DFT results

At the r2SCAN+rVV10 level, C15H10BrClO2S (P-1) shows a mean Bader atomic volume of carbon of 10.5 Å³, a mean Bader atomic volume of hydrogen of 6.6 Å³, a mean Bader atomic volume of oxygen of 16.6 Å³, a mean Bader atomic volume of sulfur of 15.6 Å³, a mean Bader atomic volume of bromine of 34.8 Å³ and a mean Bader atomic volume of chlorine of 31.2 Å³.
At the r²SCAN level, La4Pd2In5 (P2/m) shows an optical absorption per unit volume of a small spherical particle in water between 400 and 700 nm of 20 μm²/μm³ and an optical absorption per unit volume of a small spherical particle in water between 700 and 1350 nm of 5.7 μm²/μm³.
According to r²SCAN, Hf5Rh4Cu (P4/mmm) has a reflection dip wavelength λ_dip of 440 nm and a reflectance R(λ_dip) of 29 %.
According to r²SCAN, Ti2Ni3PdAl2 (P-4m2) has a bare intraband plasma frequency ħω_p of 4.09 eV, a lowest plasmon frequency of 15.98 eV, a percentage of solar radiation absorbed by an opaque slab of 47 %, a T_lum (film thickness 10 nm) of 25 %, a width of the energy range where the principal components of Re ε differ in sign of 0.00 eV and an average interband contribution to Im(ε) in the 800–2500 nm range of 26.
According to r²SCAN, CaZn2Ge2 (C2/m) has an optical absorption per unit volume of a small spherical particle in water between 400 and 700 nm of 9.2 μm²/μm³ and an optical absorption per unit volume of a small spherical particle in water between 700 and 1350 nm of 2.9 μm²/μm³.
According to r2SCAN+rVV10 shifted to the HSE06 gap, C9H11MnN9O2 (C2/c) has an index of refraction at 589 nm almost perpendicular to the ab-plane of 1.65, an index of refraction at 5° to the a-axis for a wavelength of 589 nm of 1.83 and a refractive index along the b axis at 589 nm of 2.27.
At the r²SCAN level, NaPbIF2 (Cmcm) shows an electron m* (∥ c) of 0.51 m_0, a me* along a of 0.77 m_0 and a conduction-band effective mass along b of 1.6 m_0.
According to r²SCAN, SrAu (P2_1/m) has a n(Au 5d) per atom summed over filled states of 9.9 and a mean energy of the filled gold 5d states measured from the Fermi level of -4.70 eV.
According to r²SCAN, ScRh3Ge2 (P6_3/mmc) has a magnitude of the Ge quadrupole coupling constant of 38.3 MHz and a frequency of the uppermost Ge NQR line of 6.38 MHz.
According to r2SCAN+rVV10, KRhNpSe3 (P21/m) has a volume per atom of 27.6 A^3/atom.
According to r2SCAN+U, Ta3VO8 (Cm) has a DOS at EF of 0.095 per eV per atom.
According to r²SCAN, La6CoIr2Pt (R3) has a mean Bader atomic volume of lanthanum of 27.9 Å³, a mean Bader atomic volume of cobalt of 26.4 Å³, a mean Bader atomic volume of iridium of 34.2 Å³ and a mean Bader atomic volume of platinum of 34.0 Å³.
At the r²SCAN level, Ca2Mn2N3 (C2/m) shows a Ca 3d projected DOS at the Fermi level (states/eV per Ca atom) of 0.032, a Mn 3d projected DOS at the Fermi level (states/eV per Mn atom) of 0.26 and a N 2p projected DOS at the Fermi level (states/eV per N atom) of 0.090.
According to r²SCAN, NaAu(IO3)4 (P21/c) has an electron eff. mass (3° off the (100) normal) of 2.9 m_0 and an effective mass mn* for electrons 3° away from the c axis of 22 m_0.
At the r2SCAN+rVV10 level, C14H12CdN4O5S2 (C2/c) shows a C11 of 34.2 GPa, a C12 of 18.9 GPa, a C13 of 17.4 GPa, a C22 of 36.1 GPa, a C23 of 11.9 GPa and a C33 of 21.2 GPa.
According to r²SCAN, cubic inverse perovskite Ca3GeO has a dE_g/dP of -22.0 meV/GPa, a calculated ∂Eg/∂(ln V) of 1.42 eV, a calculated dE_g^dir/d ln V of 1.42 eV and a bulk modulus of 64.6 GPa.